{"formula": "Hg1 Pb4 S3 Se2", "sg": "I4/mmm", "xc": "r2SCAN", "harmonic mean of the directional hole effective masses [m_0]": 0.319}
{"formula": "Ti2AuAg", "sg": "I4/mmm", "xc": "PBEsol", "formation energy per atom [eV atom⁻¹]": -0.2}
{"formula": "Sc2Ru3Co", "sg": "R-3m", "case": "+1% uniaxial strain along [0001]", "xc": "PET-OMat-S (machine-learned potential)", "atomic volume [Å³/atom]": 16}
{"formula": "Fe1 Sc4", "sg": "I4/m", "xc": "PBEsol", "formation energy per atom [eV atom⁻¹]": -0.1}
{"formula": "ordered ScSbSe₁.₅Te₁.₅", "sg": "Pm", "case": "pressure: 4 GPa", "xc": "HSE06+D3", "atomic volume [Å³/atom]": 25}
{"formula": "Ba3CaSn2O8", "sg": "P-3m1", "xc": "PBEsol", "atomic volume [Å³/atom]": 17}
{"formula": "Rh3Ni3Ru2Al8", "sg": "P4/mmm", "xc": "r2SCAN", "formation energy per atom [eV atom⁻¹]": -0.9}
{"formula": "Au2 Ga2 Pd3", "sg": "C2/m", "xc": "r2SCAN", "atomic volume [Å³/atom]": 16}
{"formula": "SrCuO2", "sg": "Cmmm", "xc": "PBEsol", "crystallographic density Dx [g cm⁻³]": 5.827, "nearest-neighbor distance averaged over all atoms [Å]": 2.092, "a [Å]": 5.482, "b lattice parameter [Å]": 11.25, "unit-cell parameter c [Å]": 3.386, "⟨d⟩ from the Sr site to its 8 NNs [Å]": 2.602, "expt.": "SrCuO2 (Cmcm): density 5.32 g/cm³ (single crystal, X-ray density)"}
{"formula": "Cl12 Ni1 Ta2", "sg": "P1̄", "xc": "r²SCAN+rVV10", "atomic volume [Å³/atom]": 23}
{"formula": "Ga2 Ni1", "sg": "P4/mmm", "xc": "RPA@PBEsol", "remark": "doubtful: it includes the strain energy of another functional's geometry", "formation energy per atom [eV atom⁻¹]": -0.3}
{"formula": "Cr1 Mn1 Mo2", "sg": "Fm3̄m", "xc": "PBEsol", "lowest zone-center optical phonon frequency (negative if imaginary) [cm⁻¹]": 141.7}